First-principles data

CdHgSTe (P3m1), neutral Cd-on-Te antisite, under +0.8% of biaxial strain in the (0001) plane (on the ordered crystal's own axes), 36-atom cell, from the pure elements | PBEsol | formation energy E_f: 1.96 eV